DFT results

crystal & space group & functional & calculated energy gap [eV] \\
\hline
Li7Pd2 & P-3m1 & r²SCAN & 0.0 \\